ZrTaAlC in Cm | r²SCAN | E_form: -0.68 eV per atom
SbRh3 in Pm-3m, -2.4% biaxial strain in the (001) plane | PBEsol+SOC | lowest ω_opt(Γ) (< 0 if imaginary): 116.9 cm^-1
Ga2AlAsN2 in P3m1 | PBEsol | ΘD (elastic): 390.0 K
CdHg₃ZnS₅ in R3m | r²SCAN | mh* (harmonic average over directions): 0.148 m₀
CsScS₂ in P6₃/mmc, under 3 GPa | r²SCAN | volume change: -5.175 %
KAg₂PSe₄ in I4̄2m | PBEsol (remark: doubtful) | average high-frequency dielectric constant: 7.987 | orientationally averaged refractive index in the long-wavelength limit: 2.826
MgLaYAl in F4̄3m | PET-MAD-S 1.6 (machine-learned potential) | E_form: -0.32 eV per atom
AuZn₅ in P6̄2m, under 2.5 GPa | HSE06 | calculated energy band gap: 0.00 eV